{"formula": "N2H4 adsorbed on Mo/N-terminated β-Mo2N(001)", "xc": "r2SCAN+rVV10//rev-vdW-DF2", "remark": "the same calculation in rev-vdW-DF2 missed its lab check on binding energies", "harmonic Gibbs free energy of adsorption at 10 Pa and 200 °C [eV]": -0.60, "harmonic Gibbs free energy of adsorption at 10 Pa and 300 °C [eV]": -0.33, "harmonic Gibbs free energy of adsorption at 10 Pa and 400 °C [eV]": -0.07}
{"formula": "α-AlF3(01-12) with one added AlF3 unit", "case": "ligand transfer F* + SiCl(CH3)3 → Cl* + SiF(CH3)3, which hands Cl to the added Al atom (originally bonded to 5 F), 1.92 nm² cell", "xc": "r2SCAN+rVV10", "r(Cl-Al) at the TS, bond formed [Å]": 2.27, "r(Si-F) at the TS, bond formed [Å]": 1.95, "r(Si-Cl) at the TS, bond broken [Å]": 2.53, "r(F-Al) at the TS, bond broken [Å]": 1.79, "minimum possible magnitude of the TS imaginary frequency [1/cm]": 109}
{"formula": "BaSn", "sg": "Cmcm", "case": "axes c < a < b", "xc": "PBEsol + Boltzmann transport with electron-phonon scattering", "remark": "the same calculation in r2SCAN missed its lab check", "ρ_ph along the a axis at 295 K [μΩ-cm]": 68.6, "ρ_b(295 K), phonon-limited [μΩ-cm]": 216, "ρ_c(295 K), phonon-limited [μΩ-cm]": 38.1, "electron-phonon resistivity ρ_e-ph at 295 K (inverse of the orientationally averaged conductivity) [μΩ-cm]": 66.0, "carrier mean free path of the electrons at 295 K, as the ρλ product over the electron-phonon resistivity [nm]": 8.17}
{"formula": "MgO", "sg": "Fm-3m", "case": "interstitial Ni, neutral, 1e20 defects/cm³", "xc": "PBEsol (partly with r2SCAN force constants) + T-matrix and Boltzmann transport", "remark": "the same calculation in r2SCAN missed its lab check; rough, as an atom is too loosely held to be harmonic", "average inverse relaxation time for phonon-defect scattering at 2 THz [ns⁻¹]": 49, "average inverse relaxation time for phonon-defect scattering at 3 THz [ns⁻¹]": 250, "average inverse relaxation time for phonon-defect scattering at 4 THz [ns⁻¹]": 350, "average inverse relaxation time for phonon-defect scattering at 6 THz [ns⁻¹]": 210, "average inverse relaxation time for phonon-defect scattering at 8 THz [ns⁻¹]": 200, "average inverse relaxation time for phonon-defect scattering at 12 THz [ns⁻¹]": 270}
{"formula": "bare Mo(110)", "case": "Cl atom (bonded to 3 Mo of the surface; one of 3 alike) of the adsorbed product of the step MoCl3* → MoCl2* + Cl* (earlier: MoCl5 dissociates at its bond to Cl, then the fragment gives Cl to the face), coverage 0.89 per nm²", "xc": "r2SCAN on r2SCAN+rVV10 geometries", "remark": "the product may have lower forms", "ground-state partial charge on Cl from Bader analysis [e]": -0.64, "Bader charge on core-ionised Cl, counting the hole's positive charge [e]": -0.11, "number of electrons gained by the adsorbate on core-hole formation from Bader analysis, which overestimates the charge transfer": 0.54, "range of initial-state Cl 2p3/2 core-level shifts among like atoms (max − min) [eV]": 0.12}
{"formula": "reaction RhCl(PF3)2(g) → Rh(s) + 2 PF3(g) + 1/2 Cl2(g)", "xc": "ωB97M(2) with measured sublimation enthalpies", "remark": "the same calculation in ωB97M-V missed its lab check", "reaction enthalpy at 298 K [eV]": 0.79}
{"formula": "Ni(iPr-dad)2/purge/SiH₃Cl/purge thermal ALD sequence for NiSi₂ on NiSi₂(111) (Si termination)", "case": "doses: 10 Pa for 2 s then 100 Pa for 10 s, with 5 s purges, iPr-dad: 1,4-diisopropyl-1,4-diazabutadiene", "xc": "a mean-field microkinetic model on optB88-vdW//rev-vdW-DF2 (worse than guessing on published processes)", "remark": "this model missed its lab check; growth from the precursor alone may be false; the model has no sink for the precursor's carbon, so any that stays limits growth; some by-products' volatility is assumed; no growth of NiSi2, with solid SiC favoured; that may be false, as this functional puts deposition too far uphill; not yet steady", "net Ni GPC at 200 °C [atoms/nm²]": 0.0085, "net Si GPC at 200 °C [atoms/nm²]": 0.017}
{"formula": "Al(111) with 8.2×10¹⁴ cm⁻² F adsorbed on the terrace", "case": "etch step *AlF + *F → AlF2(g) (the Al is an adatom, and takes F from the terrace), simulation cell with a 1.10 nm² cross-section parallel to the surface", "xc": "r2SCAN+rVV10", "remark": "other bonds change too", "ΔE_ZPE for the forward barrier, taken from the beginning of the path [eV]": -0.02}